Calculated properties

HSE06 predicts that NiGaAtO6 in P-31c has a calculated band gap E_g of 1.80 eV. GW (G₀W₀@r²SCAN) predicts that TeSe2 in C2 has a calculated band gap E_g of 1.18 eV. HSE06 gives Co2Ga2Sn in P-3m1 a calculated band gap E_g of 0.00 eV. HSE06 gives Ni6OF11 in Amm2 a calculated band gap E_g of 2.56 eV. HSE06 gives Ba2InNpO6 in Fm-3m a calculated band gap E_g of 2.92 eV. r²SCAN gives Ru4PtGa5 in P4/mmm a calculated band gap E_g of 0.00 eV. HSE06 predicts that CaHf7O15 in P1 has a calculated band gap E_g of 5.84 eV. HSE06 gives Cs3La2TbTe6 in C2/m (remark: 4f levels left out) a calculated band gap E_g of 2.10 eV. HSE06 predicts that Tl4As2O7 in P-3m1 has a calculated band gap E_g of 3.36 eV. HSE06 gives Cu5AlSi2 in Pbam a calculated band gap E_g of 0.00 eV. HSE06 predicts that K4Ag3O6 in C2/m has a calculated band gap E_g of 1.04 eV. r²SCAN gives CsKRuO4 in P21/m a calculated band gap E_g of 1.36 eV. GW (G₀W₀@r²SCAN) gives Na2ZnSi2O6 in Fdd2 a calculated band gap E_g of 7.48 eV. HSE06 gives CsNaCeCl6 in P-31c a calculated band gap E_g of 3.34 eV. HSE06 gives Cs2K2BeAs2 in R-3m a calculated band gap E_g of 1.74 eV. HSE06 predicts that CaC2O4N4H6 in P2_1/c has a calculated band gap E_g of 6.41 eV. HSE06 gives CaSiAs2 in I-42d a calculated band gap E_g of 1.55 eV. HSE06 gives CsAlP2Se4S3 in C2 a calculated band gap E_g of 2.99 eV. HSE06 predicts that ZnIn2SnAs4 in I-42m has a calculated band gap E_g of 0.56 eV. r²SCAN predicts that Nb2ZnC in P6_3/mmc has a calculated band gap E_g of 0.00 eV. r²SCAN predicts that LaMg9Al2 in I41/amd has a calculated band gap E_g of 0.00 eV. HSE06 predicts that Y2TeO6 in P321 has a calculated band gap E_g of 5.20 eV. HSE06 gives CdBeSe2 in Pmc2_1 a calculated band gap E_g of 2.49 eV. HSE06 predicts that Ce3IBr7 in P3m1 has a calculated band gap E_g of 0.00 eV.